DFT results

Q: What does LAK on r2SCAN geometries give for an O atom (neighbours Ga at 1.86 Å (which has 4 O), Ga at 1.97 Å (4 O), Ga at 2.07 Å (5 O); 1.7 Å from the defect) at an O vacancy holding one H (charge 0; as H on metal; the missing O was bonded to 4 Ga; nearest metals Ga at 1.7 Å, Ga at 2.0 Å, Ga at 2.1 Å, Ga at 2.1 Å and Ga at 3.3 Å) in a-In-Ga-O (cation ratio In:Ga = 1:2) (remark: not checked against measurements; a learned potential made the glass; this form is never the stable one in HSE06)?
A: The ¹⁷O isotropic hfcc is -82.0 MHz, the ¹⁷O hyperfine principal value (smallest in magnitude) is -66.0 MHz, the intermediate-magnitude principal value of the ¹⁷O hyperfine tensor is -67.0 MHz and the principal value of A(¹⁷O) with the largest magnitude is -113 MHz.

Task: estimate the HSE06 on r2SCAN geometries result for an O atom (neighbours Zn at 2.02 Å (which has 4 O), In at 2.15 Å (4 O), In at 2.27 Å (6 O), In at 2.32 Å (3 O); 4.35 Å from the defect) at an O vacancy holding one H (charge 0; as H on metal; the missing O was bonded to 3 In and 1 Zn; nearest metals Zn at 1.8 Å, In at 2.2 Å, In at 2.4 Å, In at 2.4 Å and Ga at 3.7 Å) in amorphous InGaZnO4 (a-InGaZnO4) (remark: not checked against measurements; a learned potential made the glass; it may ionize in a larger cell; this form is never the stable one in HSE06).
Answer: ¹⁷O isotropic hfcc -86.0 MHz, ¹⁷O hyperfine principal value (smallest in magnitude) -77.0 MHz, intermediate-magnitude principal value of the ¹⁷O hyperfine tensor -77.0 MHz and principal value of A(¹⁷O) with the largest magnitude -103 MHz

Q: What does r2SCAN give for an O atom (neighbours Ga at 1.87 Å (which has 5 O), Ga at 1.90 Å (5 O), Ga at 2.09 Å (4 O), Ga at 2.11 Å (5 O); 2.28 Å from the defect) at an O vacancy holding one H (charge 0; as H on metal; the missing O was bonded to 3 Ga; nearest metals Ga at 1.6 Å, Ga at 1.8 Å, Ga at 2.3 Å, Ga at 3.3 Å and Ga at 3.7 Å) in amorphous Ga2O3 (a-Ga2O3) (remark: not checked against measurements; a learned potential made the glass; this form is never the stable one in HSE06)?
A: The ¹⁷O isotropic hfcc is -120 MHz, the ¹⁷O hyperfine principal value (smallest in magnitude) is -108 MHz, the intermediate-magnitude principal value of the ¹⁷O hyperfine tensor is -108 MHz and the principal value of A(¹⁷O) with the largest magnitude is -143 MHz.